DFT results

PBE0-D3(BJ)//ωB97X-D3(BJ) predicts that the BFCl + Cl⁺ + 2e⁻ channel in the electron ionization of gas-phase BFCl2 (remark: not checked against measurements) has a 0 K thermochemical threshold energy of 18.07 eV. ωB97M-V//ωB97X-D3(BJ) gives the SiCl2 + I⁺ + 2e⁻ channel in the electron ionization of gas-phase SiCl2I (remark: not checked against measurements) a 0 K thermochemical threshold energy of 11.50 eV.